Calculated properties

r2SCAN+rVV10 run on orthorhombic ZrSn₂Se₄ [Pbam], absolute temperature 300 K finished: median speed (heat carriers along the best direction) = 1.7 km/s, median lifetime (heat carriers along the best direction) = 4.3 ps
r2SCAN and r2SCAN+rVV10 run on Mg2CdZn2Se5 [Imm2] finished: static dielectric constant = 8.3
r²SCAN run on orthorhombic ZnAlON [Pmc2₁] (remark: signs depend on the cell's orientation) finished: piezoelectric strain coefficient (d15) = 5.2 pC/N, piezoelectric strain coefficient (d24) = 4.7 pC/N, piezoelectric strain coefficient (d31) = 3.2 pC/N, piezoelectric strain coefficient (d32) = 2.1 pC/N, piezoelectric strain coefficient (d33) = -3.0 pC/N
r²SCAN run on hexagonal YMgAg [P-62m] finished: vibrational free energy (50 K) = 24 meV/atom, vibrational free energy (100 K) = 19 meV/atom, vibrational free energy (200 K) = -5 meV/atom, vibrational free energy (298 K) = -40 meV/atom, vibrational free energy (600 K) = -192 meV/atom, vibrational free energy (1000 K) = -453 meV/atom
r²SCAN run on tetragonal GdScSi [I4/mmm] finished: percent change of axes for 1 percent of volume (a) = 0.36, percent change of axes for 1 percent of volume (c) = 0.27
r²SCAN run on monoclinic Y₂Cr₂C₃ [C2/m] finished: rms displacement along one axis at 0 K (Y) = 0.036 Å, rms displacement along one axis at 0 K (Cr) = 0.037 Å, rms displacement along one axis at 0 K (C) = 0.058 Å
r2SCAN + SOC run on monoclinic LaCoC₂ [Cc], electron carriers (remark: The undoped crystal's own electrons and holes change the coefficient by 10 μV/K or more up to 10²⁰ per cm³ at 300 K, up to 10²¹ at 600 K and up to 10²¹ at 900 K, and the second set's often at heavier doping and lower temperature too. Those values hang on the gap, and on giving electrons and holes the same relaxation time. r2SCAN usually makes a gap too narrow. HSE06 gives these bands a gap of 0.31 eV) finished: Seebeck coefficient at 300 K (doping 1e+18 per cm³) = -11 μV/K, Seebeck coefficient at 300 K (doping 1e+19 per cm³) = -21 μV/K, Seebeck coefficient at 300 K (doping 1e+20 per cm³) = -98 μV/K, Seebeck coefficient at 300 K (doping 1e+21 per cm³) = -89 μV/K
r2SCAN+rVV10 run on rhombohedral Sb2Te3 [R-3m] finished: mean linear thermal expansion (100 K) = 13.8 ppm/K, mean linear thermal expansion (200 K) = 15.0 ppm/K, mean linear thermal expansion (300 K) = 15.2 ppm/K, mean linear thermal expansion (400 K) = 15.3 ppm/K, mean linear thermal expansion (500 K) = 15.3 ppm/K, mean linear thermal expansion (700 K) = 15.3 ppm/K